{"compound": "aqueous [MoO2(C2HO4)2(C2H2O4)]", "system": "octahedral, singlet, ligand bound by 4 carboxyl O, protonated at carboxyl O ×4; ligand, in any protonation state: oxalate", "method": "B3LYP-D4/C-PCM with 12 explicit outer waters", "mean length of the Mo–O bonds to the ligand's carboxyl donors [Å]": 2.134, "Mo–oxo bond length (avg.) [Å]": 1.692, "number of H-bonds donated by the solute to the outer waters": 3, "number of solute–outer water hydrogen bonds with the solute as acceptor": 5}